We ran a mean-field microkinetic model on RPBE//rev-vdW-DF2 (worse than guessing on published processes) on thermal-mode ALD Mo on Mo(321) (precursor: MoO2Cl2, co-reactant: HCOOH) (doses: 10 Pa for 2 s then 100 Pa for 10 s, with 5 s purges) (remark: this model missed its lab check; every site acts as a step edge in the model; saturation is unsure, as dense layers rebuild the surface; no growth of Mo; that may be false, as this functional puts deposition too far uphill) and found that its net Mo growth per cycle (100 °C) is 0.00 atoms/nm², its net Mo growth per cycle (200 °C) is 0.00 atoms/nm², its net Mo growth per cycle (300 °C) is 0.00 atoms/nm² and its net Mo growth per cycle (400 °C) is -0.023 atoms/nm².